Calculated properties

Compound, System, Method, Remark, Oxygen K-edge photoabsorption cross section at peak 1 of 2 [Mb], Oxygen K-edge photoabsorption cross section at peak 2 of 2 [Mb]
am-InGaZnO₄, "O atom (neighbours Ga at 1.80 Å (which has 4 O), Ga at 1.92 Å (5 O), In at 2.05 Å (6 O); 3.41 Å from the defect) at an O vacancy (charge +2; the missing O was bonded to 2 Ga and 1 Zn; nearest metals Ga at 2.3 Å, Zn at 2.6 Å, Ga at 3.0 Å, Ga at 3.4 Å and Zn at 3.4 Å), 1 eV broadening, energy scale calibrated to ZnO's measured peak", r²SCAN with a full core hole, not checked against measurements; a learned potential made the glass, 1.00, 1.10